Calculated properties

compound; space group; system; method; remark; result
amorphous In-Ga-Zn-O (In:Ga:Zn = 4:2:3); -; "O atom (bonded to 1 In, 1 Ga and 2 Zn; 3.74 Å from the defect) at interstitial H (charge -1; as a hydroxyl; nearest metals Zn at 2.6 Å, In at 2.6 Å, In at 2.7 Å, Ga at 2.8 Å and Ga at 3.1 Å)"; LAK on r²SCAN geometries; "such values missed their lab check; a learned potential made the glass; it may ionize in a larger cell; metals trap two of the electrons, and in HSE06 such forms are almost never as stable as charge +1"; ¹⁷O quadrupole coupling C_Q (eQV_zz/h) -1.44 MHz
gas-phase dissociation SnH3(SMe)⁺ → SnH3⁺ + SMe; -; -; ωB97M-V//ωB97X-D3(BJ); not checked against measurements; fragmentation energy at 0 K 1.88 eV
free-standing (001) slab of polar orthorhombic (Pca21) ZrO2 with 6 cation layers; -; polar axis along c, under -1.5% biaxial strain, clean surfaces labeled by the as-cut polarization; r²SCAN+rVV10; "this method missed its lab check; the film left that phase as it relaxed, and what it became depends on the search"; "interlayer relaxation between cation layers 1 and 2 relative to the bulk (numbered from the positive polar surface) 3.2 %; interlayer relaxation between cation layers 2 and 3 relative to the bulk (numbered from the positive polar surface) 2.4 %; interlayer relaxation between cation layers 3 and 4 relative to the bulk (numbered from the positive polar surface) 2.1 %; interlayer relaxation between cation layers 4 and 5 relative to the bulk (numbered from the positive polar surface) 2.4 %; interlayer relaxation between cation layers 5 and 6 relative to the bulk (numbered from the positive polar surface) 3.2 %"
interstitial O2 in amorphous Ga-Zn-O (Ga:Zn = 5:1); -; cavity-adjacent site, triplet η¹-O2 on Zn when q = 0, r(Zn–O) = 2.46 Å, terminal O not metal-coordinated; HSE06 hybrid DFT; "a learned potential made the glass; not checked against measurements, and a related check on crystals missed; one site in one model"; effective two-electron correlation energy (U_eff) 0.11 eV
amorphous SiO2 after drying, with 1.4 free OH/nm² and exposed, strained Si centers; -; "surface O atom (bonded to 2 Si, and to Si of the adsorbate; 0.7 Å below the adsorbate-free surface's top heavy atom) beside intact adsorbed Si(nPr)(OMe)3, coverage = 0.69/nm2"; PBEsol ΔSCF on r²SCAN+rVV10 geometries; "its lab check passed, but had no case like this; one small patch, and a learned potential made the glass; the surface is metastable, as it has a lower form"; "O 1s binding energy (referenced to the vacuum level of the adsorbate-free surface, calibrated to one measured line) 538.39 eV; O 1s binding energy shift relative to the substrate peak 0.22 eV"
V_O near the interface of an amorphous Al2O3 layer on bixbyite In2O3(001); -; 0.1 Å into the amorphous Al2O3 from interface 1, at a site bonded to 2 Al + 2 In, Fermi level at the VBM of bixbyite In2O3, against O2 molecules; HSE06 hybrid DFT; "one site in one model; includes a wider rearrangement of the stack; not converged with the cell's size; not checked against measurements"; "defect formation energy in charge state +1 1.49 eV; defect formation energy in charge state 0 4.00 eV"
zinc-blende ZnSe; F-43m; W on Zn's site; DD-RSH-CAM; "spin-orbit coupling matters here, and is left out; less sure for a partly filled d or f shell; a charge may not be stable"; "ε(0/−1) − Ev 3.06 eV; Ec − ε(0/−1) 0.02 eV"
gas-phase reaction BiH2(NEt2) → BiH + HNEt2; -; -; ωB97M(2)//PBE0-D3(BJ); "not checked against measurements; spin-orbit coupling is treated only roughly"; ΔrH(298 K) -23.4 kJ mol⁻¹
antiferrodistortive TiSrO3; -; hydrogen-vacancy pair (H_i–V_Sr), charge 0, spin 1/2, about C1 symmetry, nucleus: O with 2 Ti at 1.88 to 2.09 Å and 2 Sr at 2.67 to 2.68 Å, 2.66 Å from the atom with the most spin; r²SCAN on HSE06 geometries; "this charge is never the stable one; some of the distortion may be the host's own"; "¹⁷O quadrupolar coupling constant CQ -1.67 MHz; Voronoi spin population of the atom 0.085 electrons"
aqueous-phase attack of the HF2⁻ ion that cleaves the Si–N bond of Si(NH2)2F-NHSiH3 (a cluster representing silicon nitride); -; 3 additional explicit H₂O, etchant at 1 mol L⁻¹, associative reaction path; ωB97M-V/SMD//B3LYP-D4; "this method missed its lab check; the change with temperature is unreliable; probably overstates the barrier, as another protonated group would leave first; another path, with a much lower barrier, may be taken instead; ωB97M-V's Si-N barriers are far below those from measured etch rates"; "largest free energy barrier at 80 °C measured from the reactants or any preceding minimum 54.5 kJ mol⁻¹; lg(k/s⁻¹) per bond from Eyring theory at 80 °C and c(etchant) = 1 mol/L 4.8"
the gas-phase dissociative ionization e⁻ + NbO(OH)3 → NbO(OH)2 + OH⁺ + 2 e⁻; -; -; r²SCAN-D4//ωB97X-D3(BJ); not checked against measurements; 0 K thermochemical threshold energy 18.08 eV
gas-phase dissociative ionization e⁻ + MoMeF5 → MoMeF4⁺ + F + 2 e⁻; -; -; PBE0-D3(BJ)//ωB97X-D3(BJ); "not checked against measurements; a ground state's spin is unsure"; 0 K thermochemical threshold energy 12.40 eV